First-principles data

Within PET-MAD-S 1.6 (machine-learned potential), tetragonal CaRhN (P4/mmm) is found to have a second-order elastic constant C44 of 29.70 GPa and a Poisson's ratio (Hill) of 0.329.

orthorhombic CdY2O4 (Cmcm) was studied in GGA-PBEsol, where its frequency of the lowest Γ-point optical mode (negative values denote imaginary frequencies) equals -47.04 1/cm, its direction-averaged optical dielectric constant equals 4.803 and its polarization-averaged long-wavelength refractive index equals 2.192.

tetragonal HfMo2N (P4/nmm) was studied in HSE06 hybrid DFT, where its calculated VBM–CBM gap equals 0.00 eV.

Within optB88-vdW, orthorhombic Lu2S2Te (Immm) (remark: without LO-TO splitting) is found to have a top zone-centre optical mode of 322 1/cm.

monoclinic Mg3Pd6Ag2Au (C2/m) (-0.8% biaxial strain in the (001) plane) was studied in HSE06 hybrid DFT, where its average volume per atom equals 15.8 A^3/atom.

Within PBEsol+DMFT, tetragonal Ti2Ag (I4/mmm) (-1.5% uniaxial strain along [001]) is found to have a largest lasting magnetic moment of any d shell in the paramagnetic regime of 0.097 Bohr magnetons, a largest instantaneous d-electron local moment of 1.679 Bohr magnetons and a mass enhancement m*/m of 1.168.

Within GW (G0W0 from r²SCAN), orthorhombic ordered In0.25Al0.75P0.75Sb0.25 (Pmm2) (on the lattice of GaAl3P3Sb) is found to have a calculated min. direct gap of 1.728 eV.

Within r²SCAN+rVV10, rhombohedral BaSr2Mn2O8 (R3m) (remark: doubtful) is found to have a directionally averaged hole effective mass (harmonic mean) of 2.557 m0.

Within PET-OMat-S (machine-learned potential), monoclinic ordered AuGaSe1.5Te0.5 (C2) is found to have a ΔEf of -0.30 eV/atom.

Within GGA-PBEsol, NaCaP (P4/nmm) (remark: without LO-TO splitting) is found to have a top zone-centre optical mode of 267 1/cm.

Within Stillinger-Weber (force field), monoclinic Cd3Zn3S2Te4 (Cm) (+1.5% biaxial strain in the (001) plane, other dimensions held) (remark: without LO-TO splitting) is found to have a top zone-centre optical mode of 388 1/cm.

Within HSE06 hybrid DFT, tetragonal Mg2AgAlSe4 (I-42m) is found to have a ΔEf of -1.10 eV/atom.

triclinic La3AuS6 (P-1) (-1.2% biaxial strain in the (001) plane) was studied in r2SCAN meta-GGA (remark: without LO-TO splitting), where its top zone-centre optical mode equals 347 1/cm.

Within CHGNet 0.3.0 (machine-learned potential), monoclinic Mg5CdS6 (Cm) is found to have a highest Γ-point phonon frequency of the simulation cell of 276.3 1/cm and an E_mix (ref. CdS and MgS, both F-43m) of 4.316 meV/atom.

Within GGA-PBEsol, orthorhombic Lu2Co2Al (Immm) is found to have a Debye temperature (elastic) of 273.9 K.

Within r2SCAN meta-GGA, rhombohedral Sc3In3GaN7 (R3m) (-1% biaxial strain in the (0001) plane) is found to have a ΔE vs. the undeformed cell of 3.474 meV/atom and a mean in-plane stress (negative in compression) of -4.878 GPa.